Q: What does r2SCAN+rVV10 give for KY<sub>2</sub>CuS<sub>4</sub> (Cmcm, orthorhombic)?
A: The energy to release solid elemental sulfur is 1.33 eV per S atom and the relative mass loss Δm/m<sub>0</sub> for the first S removal step is 3.9 %.